{"compound": "polar o-phase (Pca21) ZrO₂ (101) film with 4 layers of metal ions and vacuum on both sides", "system": "polar axis c, with 1 × (OH⁻ added on the positive face and H⁺ added on the negative face) per 37 Å² cell", "method": "r2SCAN+rVV10", "remark": "not checked against measurements", "diagonal component of the surface stress tensor along the 5.06 Å cell edge (tension positive) [N/m]": 0.23, "tension-positive surface stress at right angles to the cell's 5.06 Å side [N/m]": 4.55, "absolute off-diagonal component of the surface stress tensor, with one axis along the 5.06 Å cell edge [N/m]": 1.49}
{"compound": "isolated slab with 10 metal-atom layers built from bulk P42/nmc Hf₀.₅Zr₀.₅O₂ in the (112) orientation", "system": "indexed on a 3.6 × 3.6 × 5.2 Å cell, Hf and Zr in alternate planes, bare", "method": "r2SCAN+rVV10", "remark": "not checked against measurements; it may have no barrier to the lower form; only metastable", "diagonal component of the surface stress tensor along the 5.06 Å cell edge (tension positive) [N/m]": -3.10, "tension-positive surface stress at right angles to the cell's 5.06 Å side [N/m]": 4.54, "absolute off-diagonal component of the surface stress tensor, with one axis along the 5.06 Å cell edge [N/m]": 0.03}